Calculated properties

compound & case & method & remark & result \\
\hline
amorphous InGaZnO4 (cooled at 3 K/ps) & O atom (bonded to 2 In and 2 Zn; 3.88 Å from the defect) at interstitial H (charge +1; as a hydroxyl; nearest metals Ga at 2.3 Å, In at 2.5 Å, In at 2.8 Å, In at 3.1 Å and Zn at 3.2 Å) & HSE06 on r²SCAN geometries & such values missed their lab check; a learned potential made the glass & C_Q(¹⁷O) 1.24 MHz \\
α-cristobalite SiO2(101) slab with single (Q3) silanols at a coverage of 4.9 nm⁻² & C atom (in C12H29HfN3; bonded to H, N and C) of the adsorbed product of the step O-Hf(NEt2)3* + H → O-Hf(NEt2)2(NEtCHMe)* + H2 (earlier: Hf(NEt2)4 binds at O-H and loses NEt2 as HNEt2), adsorbate coverage of 0.61 per nm² & r²SCAN on r²SCAN+rVV10 geometries & the product may have lower forms & Bader effective charge of carbon in the ground state 0.32 e; Q_Bader of C (final state, incl. core-hole charge) -0.69 e; C local magnetic moment (spin part, ground state) 0.31 μ_B; C local spin moment in the core-ionized state 0.22 μ_B; Bader electron gain ΔN of the adsorbate in response to core ionization (overestimates the transferred charge) 0.15 \\
H-covered Si(100)-(2×1) at 1 ML (one H per dimer atom) & reaction Si-H* + B2H6 → Si-B2H5* + H2 (ligand exchange on a hydrogen-ended surface), surface cell area 1.18 nm² & transition-state theory on ωB97M-V//r²SCAN+rVV10 with a CCSD(T) cluster correction & not checked against measurements; other bonds change too & log10 r (r in s⁻¹ per free site), from the gas phase at 1 Torr and 100 °C -14.9; log10 r (r in s⁻¹ per free site), from the gas phase at 1 Torr and 200 °C -11.1; log10 r (r in s⁻¹ per free site), from the gas phase at 1 Torr and 300 °C -8.7; log10 r (r in s⁻¹ per free site), from the gas phase at 1 Torr and 400 °C -6.9; log10 k (s⁻¹) for barrier crossing from the adsorbed state, 100 °C -7.7; log10 k (s⁻¹) for barrier crossing from the adsorbed state, 200 °C -3.5 \\
PCl3(ads) on clean Mo(110) & coverage 0.89 per nm², reacted: split into P (on Mo) and 3 × Cl (on Mo), 3 P-Cl bonds opened & vdW-DF2 & - & minimum P-Mo distance between adsorbate P and surface Mo 2.42 angstrom \\